| crystal | symmetry | case | method | specific surface energy [J/m^2] |
|---|---|---|---|---|
| tetragonal Cu₃BiS₄ | I4̄2m, #121 | (102) slab, outermost layer S, subsurface BiCu₃S₂ | r2SCAN | 0.3 |
| orthorhombic InBi₂S₄ | Pbam, #55 | (100) slab, outermost layer S, subsurface S and Bi | r2SCAN | 0.3 |
| monoclinic VLiRb₂Cl₆ | C2/m, #12 | (010) slab, outermost layer 2 Cl, subsurface Rb₂LiVCl₂ | r2SCAN+U | 0.2 |
| Y2Mo4O15 | P21/c | (011) surface, ending in O over 2 O | r2SCAN | 0.5 |